Simulation summary

Within rev-vdW-DF2, the SiH2I2* → SiHI2* + H* step on Co/Si-terminated CoSi(100) carrying 0.6 preadsorbed 1,4-diisopropyl-1,4-diazabutadiene (iPr-dad) ligands per nm² (1.56 nm² cell, iPr-dad: 1,4-diisopropyl-1,4-diazabutadiene) (remark: this method missed its lab check on clean surfaces' barriers) is found to have an apparent activation energy relative to the gas-phase reactant of -2.37 eV.